Calculated properties

According to hybrid DFT (HSE06), Cl on O's site next to interstitial F in monoclinic ZrO2 (P21/c) (charge +1, spin 1/2, on the O site with 3 Zr at a mean 2.09 Å, about C1 symmetry, nucleus: O with 4 Zr at 2.17 to 2.26 Å, 2.66 Å from the atom with the most spin) (remark: this charge is never the stable one) has a net p spin on the atom (in its PAW sphere) of 0.020 electrons. According to PBEsol on HSE06 geometries, B on Si's site next to Ti on Si's site in β-Si3N4 (P63/m) (charge 0, spin 1/2, about Cs symmetry, nucleus: Si with 4 N at 1.70 to 1.78 Å, 1.78 Å from the atom with the most spin) (remark: the isotropic part lacks core polarization) has an isotropic ²⁹Si hyperfine coupling a of 16.0 MHz and an axial ²⁹Si hyperfine coupling b (A∥ = a + 2b) of 0.37 MHz. According to optB88-vdW//rev-vdW-DF2, the reaction SiH<sub>2</sub>Cl<sub>2</sub>* → SiHCl<sub>2</sub>* + H* on Co/Si-terminated CoSi(100) precovered with 1.9 (EtCp) per nm² (1.56 nm² cell) (remark: the same calculation in rev-vdW-DF2 missed its lab check on clean surfaces' barriers; the clean surface's value is doubtful; the clean surface's cell may differ in width) has an energy of the transition state less that on the clean surface, both relative to the gas of -0.24 eV. According to r2SCAN ΔSCF on r2SCAN+rVV10 geometries, a Cl atom (bonded to Al, and to 2 Mo of the surface) of intact adsorbed AlMeCl2 on clean Mo(110) (coverage 0.89 per nm²) (remark: its lab check passed, but had no case like this; at best metastable, as a reacted form is lower) has a core-level Cl 2p3/2 binding energy (from the Fermi level, calibrated to one measured line) of 199.33 eV. At the r2SCAN on r2SCAN+rVV10 geometries level, the reaction C=C + HCl → C(Cl)-CH of one molecule with one C=C bond in hydrogenated amorphous carbon (a-C:H) with 36% H (modelled as C96H54) (at one 1.34 Å bond picked for a low transition state, with the attacked C bonded to 3 C, and the double bond's other C to 1 H and 2 C at angles of 119° and 126° to the bond) (remark: the same calculation in r2SCAN+rVV10 missed its lab check on reaction energies; the glass is a bond-switching model) shows a reaction energy (from the free gas and the empty glass, negative if favourable) of -0.26 eV. At the rev-vdW-DF2 level, the elementary step CHNH<sub>2</sub>* + * → NH<sub>2</sub>* + CH* on Al-terminated NiAl(100) shows a C-N distance in the transition state (breaking bond) of 2.37 Å, a magnitude of the transition state's imaginary frequency (rigid slab) of 293 cm-1, a net Bader charge on the adsorbate in the transition state of -1.92 e and a zero-point correction to the forward barrier of -0.14 eV. According to PW6B95-D3(BJ)//ωB97X-D3(BJ), the gas-phase protolysis NbCp(CO)4 + HI → NbI(CO)4 + CpH (remark: the same calculation in ωB97M-V missed its lab check on activation energies) has an activation enthalpy at 298 K (from separated reactants, singlet path) of 115.4 kJ/mol. At the hybrid DFT (HSE06) level, Nb on the Zn site in sphalerite (SZn) shows a distance from the Nb atom to its nearest neighbour, S (charge 0) of 2.41 Å and a displacement of the Nb atom from the lattice site (charge 0) of 0.28 Å. According to binary-encounter-Bethe (BEB) theory on G0W0 levels//ωB97X-D3(BJ), gaseous Sn(vinyl)2 (name: divinyltin) (remark: not checked against measurements) has a total electron-impact ionization cross section at 70 eV of 15.4 Å², a total electron-impact ionization cross section at 100 eV of 14.5 Å², a total electron-impact ionization cross section at 200 eV of 10.9 Å², a total electron-impact ionization cross section at 500 eV of 6.20 Å² and a total electron-impact ionization cross section at 1000 eV of 3.70 Å². At the hybrid DFT (HSE06) level, Zn on the Y site in cubic O<sub>3</sub>Y<sub>2</sub> (on the Y site with 6 O neighbours at a mean 2.28 Å, net spin 2 μB at charge +1 and 1 μB at charge 0) (remark: the same atoms are lower as another defect) shows a transition level above valence band (+1/0) of 0.82 eV and a transition level below conduction band (+1/0) of 4.84 eV. According to DFT (PBEsol), Zn-for-Ti substitution at the (113) twin interface in TiSi<sub>2</sub> with the C54 structure (one solute atom per 0.72 nm², with a the shortest axis and c the longest) (remark: not checked against measurements; the fracture surfaces are metastable) has a Rice-Wang change in the work of separation per solute atom (negative if embrittling) (solute left where the cleavage finds it) of -0.63 eV. According to hybrid DFT (HSE06), an O interstitial paired with Ta on the Hf site in hafnium zirconium oxide HfZrO<sub>4</sub> (Pc) (polar orthorhombic phase, Hf and Zr in alternate (001) planes, charge -2, spin 1/2, about C1 symmetry, nucleus: Ta with 8 O at 2.00 to 2.65 Å, part of the defect and with the most spin) (remark: transition-metal guests' couplings missed their lab check; the orbital term is left out, and may be large; the isotropic part lacks core polarization; in a test radical the isotropic part was over 25% off the all-electron value) has an axial ¹⁸¹Ta hyperfine coupling b (A∥ = a + 2b) of 57.2 MHz. At the ωB97M-V//r2SCAN+rVV10 level, the ligand transfer F* + MoO2Cl2 → Cl* + MoO2FCl, which hands Cl to a top Zn atom (originally bonded to 4 F and 1 O) on fluorinated (10-10)-oriented wurtzite ZnO, fluorine areal density 11.9×10¹⁴ cm⁻² (1.34 nm² cell) (remark: not checked against measurements; other bonds change too; the surface is metastable, as it has a lower form) shows a reaction energy (from the most strongly bound state found to the separated products) of 1.05 eV. According to rev-vdW-DF2//r2SCAN+rVV10, initially bare tetragonal SrTiO3(001), TiO2-ended, after replacing 7.4 O per nm² by S (1.21 nm² cell) (remark: a rebuilt layer, which a real surface needn't reach) has a shift of the vacuum level from the unmodified surface (against the potential deep in the slab) of 1.07 eV. At the RPBE//rev-vdW-DF2 level, the reaction Ir(EtCp)(chd)* → Ir(chd)* + (EtCp)* on Ir(211) precovered with 7.7 O per nm² (1.82 nm² cell, chd: 1,3-cyclohexadiene) (remark: an adsorbate's ring lies on the surface, and has nearly left its metal; the barrier may be too high, as the path starts above the reactants' lowest state; the reactant is unbound in this method, so this means little) shows an activation barrier from the adsorbed reactant of 0.18 eV. At the PBEsol on HSE06 geometries level, Mg on the Al site paired with Ge on the Al site in wurtzite AlN (charge -1, spin 1/2, about C1 symmetry, nucleus: N with 3 Al at 1.86 to 1.88 Å and 1 Ge at 1.99 Å, 1.99 Å from the atom with the most spin) (remark: this charge is never the stable one) shows an isotropic ¹⁴N hyperfine coupling a of 68.3 MHz, an axial ¹⁴N hyperfine coupling b (A∥ = a + 2b) of 5.55 MHz, a quadrupole coupling eQVzz/h of ¹⁴N of 1.39 MHz and a net spin on the atom (in its Voronoi cell) of 0.132 electrons. According to DFT (PBEsol), Pt/Cu(111) (single adatom, 1.5% biaxial tensile strain) (remark: not checked against measurements) has a hopping diffusion barrier in the easiest direction of 0.059 eV. At the PBE0-D4//rev-vdW-DF2 level, solid Fe(C8H7F3NOS)2(OtBu) (C8H7F3NOS has SMILES Cc1nc(C=C([O-])C(F)(F)F)sc1C) (molecular crystal, space group P-1, 2 formula units per primitive cell) (remark: the same calculation in rev-vdW-DF2 missed its lab check on differences between like compounds; melting and decomposition are ignored; this method overstates metal-organics' vapor pressures, on average over tenfold; a very soft mode may overstate the entropy and pressure) shows a log10 of the vapor pressure in Pa (25 °C) of -6.7, a log10 of the vapor pressure in Pa (175 °C) of 2.3, a log10 of the vapor pressure in Pa (225 °C) of 4.1, a log10 of the vapor pressure in Pa (275 °C) of 5.5 and a sublimation temperature at a vapor pressure of 1 Torr of 444 K. According to hybrid DFT (HSE06), Lu on the Hf site paired with La on the Hf site in monoclinic HfO<sub>2</sub> (P2<sub>1</sub>/c) (charge -1, spin 1/2, about C1 symmetry, nucleus: Hf with 7 O at 2.04 to 2.22 Å, 3.03 Å from the atom with the most spin) (remark: this charge is never the stable one; the isotropic part lacks core polarization) has a principal ¹⁷⁷Hf hyperfine value (smallest in size) of -6.27 MHz, a principal ¹⁷⁷Hf hyperfine value (middle in size) of -6.55 MHz and a principal ¹⁷⁷Hf hyperfine value (largest in size) of -7.44 MHz. According to ωB97M-V//ωB97X-D3(BJ), the gas-phase ligand exchange Zr(N(CH3)2)4 + Si2H6 → ZrH(N(CH3)2)3 + CH3N(CH3)SiH2SiH3 (remark: not checked against measurements) has a reaction enthalpy at 298 K of 49.5 kJ/mol, a Gibbs energy of reaction at 100 °C and 1 bar of 43.3 kJ/mol, a Gibbs energy of reaction at 200 °C and 1 bar of 40.8 kJ/mol, a Gibbs energy of reaction at 300 °C and 1 bar of 38.2 kJ/mol and a Gibbs energy of reaction at 400 °C and 1 bar of 35.4 kJ/mol. According to r2SCAN ΔSCF on HSE06 geometries, an O atom (bonded to 1 Al at 1.80 Å, 1 Ga at 1.83 Å and 1 In at 2.14 Å; 2.6 Å from the defect's centre; 0.4 Å into the amorphous Al2O3 from the interface) at an O vacancy with added F (charge +1; 2.3 Å into the amorphous Al2O3 from the interface) in a stack of Al<sub>2</sub>O<sub>3</sub> on InGaZnO<sub>4</sub> (both amorphous) (remark: atoms' shifts narrowly missed their lab check; one small model of the interface) has a core-level O 1s binding-energy shift (relative to the mean line inside the amorphous Al2O3 without the defect) of 0.24 eV. According to RPBE, In at the coincidence interface of Cu(111) with Ti(0001) (one solute atom per 0.66 nm², matched at 4:3 surface cells, rotated by 30°, Ti strained by -0.6% and -0.6%) (remark: the same calculation in r2SCAN missed its lab check; an idealized interface, with no sites tried inside the Ti; the conductor would break within itself first) has a Rice-Wang change in the work of separation per solute atom (negative if embrittling) (solute on the Cu fracture surface) of -0.88 eV. According to r2SCAN+rVV10, a neutral S atom on C's site in H-covered 4H-SiC(11-20) (1.07 nm² cell) (remark: includes a rearrangement of the surface; its k-points omit Γ, so the gap may be too wide) has a highest occupied level of the slab (with S in the fourth atomic layer, relative to vacuum) of -3.11 eV, a lowest unoccupied level of the slab (with S in the fourth atomic layer, relative to vacuum) of -2.04 eV, a highest occupied level of the slab (with S in the fifth atomic layer, relative to vacuum) of -3.13 eV and a lowest unoccupied level of the slab (with S in the fifth atomic layer, relative to vacuum) of -2.06 eV. At the rev-vdW-DF2 level, the band of the Si-O stretch of O bonded to Hf and Si (mixed with the symmetric Hf-O stretch of O bonded to Hf and Si; the highest in wavenumber of 3 such; one mode per cell) at the reacting site after the step O-H* + (O)2HfCl2* → (O)3HfCl* + HCl (earlier: HfCl4 binds at O-H and loses Cl as HCl, then the grafted group loses Cl as HCl to another O-H) on amorphous SiO2 with 4.1 OH per nm² (1.5 nm² cell) (remark: such values missed their lab check in r2SCAN+rVV10; one small patch, and a learned potential made the glass; the product may have lower forms) shows a harmonic wavenumber of 1063 cm-1.